Calculated properties

ωB97M-V/C-PCM//B3LYP-D4 run on H3PO4-assisted hydrolysis of the Si–O bond in Si(OH)3-OHf(OH)3 (hafnium silicate cluster model) in aqueous solution, 3 extra explicit H2O, [etchant] = 1 M, associative pathway (remark: this method missed its lab check; includes the metal's uptake of water; the metal may hold too few waters; forms with a further bridge, which can be much lower, were left out) finished: Gibbs energy of the reactant complex relative to the separated reactants (25 °C) = -95.8 kJ/mol, Gibbs energy of the first transition state relative to the separated reactants (Si-O forms and H transfer, 25 °C) = -5.0 kJ/mol, Gibbs energy of the first intermediate relative to the separated reactants (adduct, 25 °C) = -17.5 kJ/mol, Gibbs energy of the second transition state relative to the separated reactants (H transfer, 25 °C) = -6.8 kJ/mol, Gibbs energy of the second intermediate relative to the separated reactants (adduct, 25 °C) = -4.5 kJ/mol, Gibbs energy of the product complex relative to the separated reactants (25 °C) = -91.0 kJ/mol